DFT-PBEsol run on tetragonal GdInAl₂ (P4/mmm) finished: DOS within ~0.4 eV of E_F = 0.458 states/eV per atom, spin polarization near the Fermi level = -28.22 %, Voigt–Reuss–Hill shear modulus = 53.05 GPa, Young's modulus (Voigt–Reuss–Hill average) = 127.8 GPa, C11 = 142.4 GPa, C12 = 41.05 GPa